r²SCAN predicts that Sc4Ti2In3N3 [C2/c] has a resistivity–mean free path product along the worst axis of 94.9 ×10⁻¹⁶ Ω m².
r²SCAN gives WNi2Ir2 [C2/m] a resistivity–mean free path product along the worst axis of 10.7 ×10⁻¹⁶ Ω m² and a transport spin polarization of 10 %.
r²SCAN predicts that MoMn2P [Cmcm] has a resistivity–mean free path product along the worst axis of 53.1 ×10⁻¹⁶ Ω m².
r²SCAN predicts that Sr3Zn2In2Ge4 [P-3m1] has a resistivity–mean free path product along the worst axis of 505 ×10⁻¹⁶ Ω m².
r²SCAN gives TiFe5 [Cmmm] a resistivity–mean free path product along the worst axis of 13.5 ×10⁻¹⁶ Ω m² and a transport spin polarization of 1 %.
r²SCAN predicts that LaPdAgGe2 [I-4m2] has a resistivity–mean free path product along the worst axis of 17.9 ×10⁻¹⁶ Ω m².
r²SCAN predicts that dizirconium carbide [P-3m1] has a resistivity–mean free path product along the worst axis of 32.0 ×10⁻¹⁶ Ω m².
r²SCAN predicts that YSc2Al2 [P4/mbm] has a resistivity–mean free path product along the worst axis of 25.3 ×10⁻¹⁶ Ω m².
r²SCAN gives La2Zn4InAl3 [P-4m2] a resistivity–mean free path product along the worst axis of 25.2 ×10⁻¹⁶ Ω m².
r²SCAN predicts that MgMoNi14 [P4/mmm] has a resistivity–mean free path product along the worst axis of 21.9 ×10⁻¹⁶ Ω m² and a transport spin polarization of 30 %.
r²SCAN predicts that Ca2Pd3AuSi4 [P-4m2] has a resistivity–mean free path product along the worst axis of 15.0 ×10⁻¹⁶ Ω m².
r²SCAN gives Y2Au2Sn [P4/mbm] a resistivity–mean free path product along the worst axis of 38.8 ×10⁻¹⁶ Ω m².
r²SCAN gives LaYCo4P4 [P4/mmm] a resistivity–mean free path product along the worst axis of 15.0 ×10⁻¹⁶ Ω m² and a transport spin polarization of 20 %.
r²SCAN predicts that Sc3AsTe [P2_1/m] has a resistivity–mean free path product along the worst axis of 49.6 ×10⁻¹⁶ Ω m².
r²SCAN gives Pd8Cu2Te [C2/m] a resistivity–mean free path product along the worst axis of 17.9 ×10⁻¹⁶ Ω m².
r²SCAN gives PdAu2In2 [R-3m] a resistivity–mean free path product along the worst axis of 13.0 ×10⁻¹⁶ Ω m².
r²SCAN gives BaCaIn2Sn2 [P-3m1] a resistivity–mean free path product along the worst axis of 30.5 ×10⁻¹⁶ Ω m².
r²SCAN gives Mg8IrZn2 [Imm2] a resistivity–mean free path product along the worst axis of 19.9 ×10⁻¹⁶ Ω m².
r²SCAN gives CaCoRuAs2 [I-4m2] a resistivity–mean free path product along the worst axis of 17.5 ×10⁻¹⁶ Ω m².
r²SCAN predicts that Ti2Ni3CuAl2 [P3m1] has a resistivity–mean free path product along the worst axis of 54.2 ×10⁻¹⁶ Ω m².
r²SCAN gives HfTiRh2 [P4/mmm] a resistivity–mean free path product along the worst axis of 8.35 ×10⁻¹⁶ Ω m² and a transport spin polarization of 1 %.
r²SCAN gives Ba2Pt9Ga16 [Immm] a resistivity–mean free path product along the worst axis of 37.9 ×10⁻¹⁶ Ω m².
r²SCAN predicts that Mn5S8 [C2/m] has a resistivity–mean free path product along the worst axis of 53.5 ×10⁻¹⁶ Ω m² and a transport spin polarization of 100 %.
r²SCAN gives BaSrGa [C2/m] a resistivity–mean free path product along the worst axis of 39.3 ×10⁻¹⁶ Ω m² and a transport spin polarization of 4 %.